Calculated properties

Within r²SCAN molecular dynamics, one impact of a neutral 25 eV Ar atom on (101) face of α-cristobalite SiO2, hydroxylated with 4.9 single silanols per nm², then loaded with 4.9 HCl per nm² (θ = 0°, aim point 0.1 Å from the topmost Si atom, impact parameters 1.42 Å to Cl at 2.3 Å above the top and 0.07 Å to H at 0.8 Å above the top, T = 0 K) (remark: not checked against measurements; one trajectory, not a mean) is found to have an exit angle of the HCl (loose before the impact) ejected from the front (from the normal, the lower of its 2 distinct values) of 9 degrees, an exit angle of the HCl (loose before the impact) ejected from the front (from the normal, the higher of its 2 distinct values) of 30 degrees, an exit angle of the reflected Ar (from the normal) of 50 degrees and a scattering angle of the reflected Ar (from its incident direction) of 130 degrees.